cubic TaSr6O8 (Fm-3m), Ca_Sr defect, site fraction 1/12 / hybrid DFT (HSE06) / density of states within about 0.4 eV of the Fermi energy: 0.193 states/eV per atom
NiCoIn2Sb2, (11-20) slab, thickness ≈ 9 Å, indexed as {110} in the underlying cubic cell, Cu substituted for the outermost Co / hybrid DFT (HSE06) / calculated bandgap: 0.0 eV
orthorhombic GaAu4Hf (100) surface (Cmmm), film 9.8 angstroms in thickness / DFT (PBEsol) / density of states within about 0.2 eV of the Fermi energy: 0.402 states/eV per atom
SrSnO3 (C2221), neutral Sr vacancy (5-fold site), 40-atom cell / DFT (r2SCAN) / total magnetization of the cell: 2 Bohr magnetons / largest on-site spin moment: 0.536 Bohr magnetons